crystal & symmetry & system & method & remark & surface energy [J/m2] \\
\hline
BaMgBiH & P4/nmm & (101) surface, 8.4 Å film & r2SCAN+SOC & doubtful: it includes the strain energy of another functional's geometry & 0.6 \\